Computed values

Task: estimate the PBEsol result for NaCuP6O16 [C2/m] (remark: doubtful: the cell and its end members may not have kept one structure).
Answer: enthalpy of mixing ΔH_mix from the C2/m end members NaP3O8 and CuP3O8 13.64 meV per atom